| formula | space group | case | theory | remark | result |
|---|---|---|---|---|---|
| HfNi2Te3 | C2/m | - | HSE | doubtful: it includes the strain energy of another functional's geometry | formation energy from the elements -0.53 eV atom⁻¹ |
| Pb3Sr | Pm-3m | - | r²SCAN | - | a 5.007 Å; ρ 9.381 g/cc; mean nearest-neighbor separation 3.541 Å; average distance d_avg from Sr to the 12 nearest atoms 3.541 Å |
| CrMo4W4 | Fmmm | - | vdW-DF-C09 | - | DOS near EF (about ±0.2 eV) 0.609 states/eV per atom |
| Zr2AuC | Cmcm | (100) surface, 4.9 Å film | GGA-PBEsol | - | WF 3.66 eV |